First-principles data

With r2SCAN+rVV10, we obtain for GdMg2Ir (space group #63) a bulk modulus B of 75 GPa.
With r2SCAN meta-GGA, we obtain for Ba3CoN3 (space group #176) a bulk modulus B of 35 GPa.